{"formula": "B3AsSb2", "sg": "Cm", "xc": "AM05", "N(E) within ~0.2 eV of E_F [states/eV per atom]": 0.150}
{"formula": "Tl2Se (thallium(I) selenide)", "sg": "P-3m1", "case": "on the lattice of In2Se", "xc": "GGA-PBEsol", "N(E) within ~0.2 eV of E_F [states/eV per atom]": 0.233, "isotropic shear modulus μ (Hill approximation) [GPa]": 14.41, "Hill-averaged Young's modulus [GPa]": 38.99, "C11 [GPa]": 66.33, "C12 [GPa]": 19.49, "C13 [GPa]": 47.82}